Simulation summary

Calculations on Fm-3m Pt(111) on Pm-3m CsBr(110) with r2SCAN+rVV10 yield a shortest interfacial contact distance of 2.63 Å and an interfacial dipole energy of 2.21 eV.

Calculations on the Fm-3m Al(111)/Aea2 Si2CN4(100) interface with r2SCAN+rVV10 yield a shortest interfacial contact distance of 1.88 Å and an interfacial dipole energy of -0.657 eV.

With r2SCAN+rVV10, we obtain for F-43m SiC(100) on Pnma CaSc2O4(001) a shortest interfacial contact distance of 1.50 Å.

With r2SCAN+rVV10, we obtain for P6/mmm YSi2(10-10) on Fm-3m CaS(100), fit 2 a shortest interfacial contact distance of 2.76 Å and an interfacial dipole energy of 1.11 eV.

With r2SCAN+rVV10, we obtain for the I4/mmm In(110)/P2_1/c HfO2(11-1) interface, lattice match 2 a shortest interfacial contact distance of 2.18 Å and an interfacial dipole energy of 0.0486 eV.

Calculations on the P-6m2 MoC(11-20)/I-42d AgAlTe2(101) interface with r2SCAN+rVV10 yield a shortest interfacial contact distance of 1.98 Å and an interfacial dipole energy of -0.492 eV.

Calculations on I4/mcm Pt3Ge(101) on P-31m BaSb2O6(11-20) with r2SCAN+rVV10 yield a shortest interfacial contact distance of 1.81 Å and an interfacial dipole energy of -0.133 eV.

Calculations on Pm-3n W(111) on Fd-3m Ge(111) with r2SCAN+rVV10 yield a shortest interfacial contact distance of 2.54 Å and an interfacial dipole energy of -0.495 eV.

With r2SCAN+rVV10, we obtain for the Pm-3n V3Sn(100)/Fd-3m C(110) interface, lattice match 4 a shortest interfacial contact distance of 1.94 Å.

With r2SCAN+rVV10, we obtain for P-3m1 TiSe2(0001) on F-43m ZnTe(110) a shortest interfacial contact distance of 3.46 Å and an interfacial dipole energy of 0.259 eV.

Calculations on the Fm-3m Pd(100)/Fm-3m MgO(100) interface with r2SCAN+rVV10 yield a shortest interfacial contact distance of 2.29 Å and an interfacial dipole energy of 1.62 eV.

Calculations on the P4/mmm MnGa(001)/I4_1/amd TiO2(112) interface with r2SCAN+rVV10 yield a shortest interfacial contact distance of 1.94 Å.

Calculations on the Fm-3m KCl(110)/Ia-3d Y3Al5O12(110) interface, lattice match 2 with r2SCAN+rVV10 yield a shortest interfacial contact distance of 2.32 Å.

With r2SCAN+rVV10, we obtain for the I4/mmm In(110)/F-43m SiGe(110) interface, lattice match 2 a shortest interfacial contact distance of 2.63 Å and an interfacial dipole energy of -0.957 eV.

Calculations on the P4/nmm TmOI(001)/Fd-3m ZnAl2O4(100) interface with r2SCAN+rVV10 yield a shortest interfacial contact distance of 2.49 Å and an interfacial dipole energy of -0.447 eV.

Calculations on P42/mnm IrO2(110) on P4mm BaTiO3(100) with r2SCAN+rVV10 yield a shortest interfacial contact distance of 1.91 Å and an interfacial dipole energy of 0.597 eV.

Calculations on the Fm-3m Cu(100)/Pm-3m KMgF3(100) interface with r2SCAN+rVV10 yield a shortest interfacial contact distance of 2.60 Å and an interfacial dipole energy of 0.832 eV.

With r2SCAN+rVV10, we obtain for the Fm-3m Pt(110)/I4/mmm Dy2O2Te(103) interface a shortest interfacial contact distance of 2.11 Å and an interfacial dipole energy of 1.75 eV.

With r2SCAN+rVV10, we obtain for the Fm-3m Au(111)/F-43m BeS(110) interface a shortest interfacial contact distance of 2.52 Å and an interfacial dipole energy of 0.501 eV.

With r2SCAN+rVV10, we obtain for the Fm-3m Ag(111)/P6_3mc CdBr2(0001) [4H polytype] interface, lattice match 2 a shortest interfacial contact distance of 3.08 Å and an interfacial dipole energy of 0.368 eV.

Calculations on the Pm-3m NbIr3(100)/Fm-3m CdO(100) interface with r2SCAN+rVV10 yield a shortest interfacial contact distance of 1.93 Å and an interfacial dipole energy of 1.55 eV.

With r2SCAN+rVV10, we obtain for the Fm-3m Au(110)/R3c BiFeO3(11-20) interface a shortest interfacial contact distance of 2.22 Å.

With r2SCAN+rVV10, we obtain for the Fm-3m Co2FeAl(100)/Fm-3m Li2O(111) interface a shortest interfacial contact distance of 2.34 Å and an interfacial dipole energy of 2.63 eV.

With r2SCAN+rVV10, we obtain for the Im-3m Mo(110)/I4_1/amd HfSiO4(101) interface, lattice match 2 a shortest interfacial contact distance of 2.22 Å and an interfacial dipole energy of 1.55 eV.

Calculations on the P4/mmm Sr2Nb5O9(001)/Fm-3m MgO(100) interface with r2SCAN+rVV10 yield a shortest interfacial contact distance of 2.16 Å and an interfacial dipole energy of 0.163 eV.

Calculations on the Fm-3m InTe(100)/R-3c Al2O3(01-12) interface with r2SCAN+rVV10 yield a shortest interfacial contact distance of 2.36 Å and an interfacial dipole energy of 0.179 eV.

With r2SCAN+rVV10, we obtain for Fm-3m Co2FeAl(110) on Pm-3m SrTiO3(110) a shortest interfacial contact distance of 1.89 Å and an interfacial dipole energy of 0.840 eV.

With r2SCAN+rVV10, we obtain for the Fm-3m Ca(100)/Fm-3m CaS(100) interface a shortest interfacial contact distance of 2.82 Å and an interfacial dipole energy of 0.564 eV.

Calculations on the I4/mmm In(110)/Fm-3m LiBr(100) interface with r2SCAN+rVV10 yield a shortest interfacial contact distance of 3.50 Å and an interfacial dipole energy of 0.183 eV.

With r2SCAN+rVV10, we obtain for the Fm-3m Pt(100)/Fm-3m LiH(100) interface a shortest interfacial contact distance of 1.66 Å and an interfacial dipole energy of 4.14 eV.

Calculations on the P4/nmm NdSF(001)/Fd-3m Si(111) interface, lattice match 4 with r2SCAN+rVV10 yield a shortest interfacial contact distance of 2.26 Å.

Calculations on the Fm-3m Pt(111)/Pnma SnSe(100) interface with r2SCAN+rVV10 yield a shortest interfacial contact distance of 2.57 Å and an interfacial dipole energy of 1.65 eV.